DFT results

r2SCAN+rVV10 predicts that Sn(101) on Pt<sub>3</sub>Te<sub>4</sub>(0001) has a work of separation of 0.697 J/m², a shortest distance across of 2.99 Å and a contact potential of -0.632 eV. r2SCAN+rVV10 with HSE06 band edges gives PdGa(100) on top of AgTaF<sub>6</sub>(001) (remark: this method failed a lab check: a barrier's change between two metals on one substrate) an electron barrier of 1.95 eV and a hole barrier of 3.25 eV. HSE06+SOC predicts that the InP<sub>0.25</sub>As<sub>0.75</sub>–Al<sub>0.75</sub>In<sub>0.25</sub>Sb heterointerface grown on InP<sub>0.625</sub>Sb<sub>0.375</sub>(001) has an electron barrier from the first layer into the second of 1.30 eV, a hole barrier from the first layer into the second of -0.410 eV, a theoretical first layer's gap of 0.402 eV and a theoretical second layer's gap of 1.29 eV. r2SCAN+rVV10 with HSE06 band edges gives Al(100) on top of GdTaO<sub>4</sub>(010) (remark: this method failed a lab check: a barrier's change between two metals on one substrate; 4f levels left out) an electron barrier of 0.516 eV and a hole barrier of 5.09 eV. r2SCAN+rVV10 with HSE06 band edges predicts that a ZnSe<sub>2</sub>(100)/tetragonal BaTiO<sub>3</sub>(100) heterostructure has a valence offset (film less substrate) of 1.87 eV and a conduction offset (film less substrate) of 0.239 eV. r2SCAN+rVV10 with HSE06 band edges predicts that a rhombohedral GeTe(11-20)/SiO<sub>2</sub>(100) (I-42d) heterostructure has a valence offset (film less substrate) of 4.55 eV. r2SCAN+rVV10 with HSE06 band edges predicts that a cubic GeTe(110)/La<sub>2</sub>Zr<sub>2</sub>O<sub>7</sub>(110) heterostructure has a valence offset (film less substrate) of 3.33 eV and a conduction offset (film less substrate) of -1.94 eV. r2SCAN+rVV10 gives P63/mmc MoSe2(0001) on P4/nmm SrTiN2(001) a work of separation of 0.517 J/m², a shortest distance across of 3.36 Å and an interface dipole of 1.48 eV. r2SCAN+rVV10 with HSE06 band edges gives a GdScO<sub>3</sub>(001)/InSb(110) heterostructure (remark: 4f levels left out) a valence offset (film less substrate) of -2.95 eV and a conduction offset (film less substrate) of 3.25 eV. r2SCAN+rVV10 predicts that Y<sub>2</sub>Ge<sub>2</sub>O<sub>7</sub>(100) on hexagonal CdSe(10-10) has a work of separation of 0.929 J/m², a shortest distance across of 2.16 Å and an interface dipole of -0.0560 eV. r2SCAN+rVV10 with HSE06 band edges predicts that Cu(111) in contact with TiO<sub>2</sub>(101) (anatase type) has an electron barrier of 0.209 eV. r2SCAN+rVV10 with HSE06 band edges gives an OsP<sub>2</sub>(010)/Ba<sub>4</sub>Sb<sub>2</sub>O(101) heterostructure a valence offset (film less substrate) of -0.451 eV and a conduction offset (film less substrate) of -0.0301 eV. r2SCAN+rVV10 gives Ag(111) in contact with monoclinic tungsten trioxide-structured WO<sub>3</sub>(010) (remark: this method failed a lab check: a work of adhesion's change between two substrates) a work of separation of 0.630 J/m², a work of adhesion (at most twice the metal's surface energy) of 0.628 J/m² and a contact angle of 120 degrees. r2SCAN+rVV10 with HSE06 band edges gives P63/mmc Ti2AlN(0001) on R-3c Ga2O3(0001) (remark: this method failed a lab check: a barrier's change between two metals on one substrate) an electron barrier of 0.160 eV and a hole barrier of 4.47 eV. r2SCAN+rVV10 gives monolayer GeI<sub>2</sub> stacked on monolayer HfNBr a binding energy of 11.7 meV/Å², a spacing of 3.63 Å and an interface dipole of 0.0245 eV. r2SCAN+rVV10 with HSE06 band edges predicts that R-3m Sb2Te3(0001) on I-42d AgGaTe2(110), fit 2 has a valence offset (film less substrate) of 0.467 eV and a conduction offset (film less substrate) of -0.380 eV.